vdW-DF-cx predicts that Ni3Rh (Pm-3m, #221) has a near-Fermi-level density of states (DOS, window half-width ≈ 0.2 eV) of 1.736 states/eV per atom, an average vF of 2.361 10⁵ m/s, an electron spin polarization in an energy window around EF of -42.52 % and a largest atomic spin magnetic moment of 0.634 μB.
vdW-DF3-opt1 gives a thin (110)-oriented layer of gallium nitride (GaN) (about 8 Å thick, with Al for the outermost Ga) (remark: doubtful) a vacuum work function of 4.63 eV.
r2SCAN gives BaGa2Ni2 (Cmcm, #63) an a of 6.757 Å, a unit-cell edge length b of 5.680 Å and a c of 11.04 Å.
HSE06 predicts that a sheet of MnPdO4 (C2/m) (2 layers) (remark: not the ground state) has an effective mass of electrons of 0.72 m₀.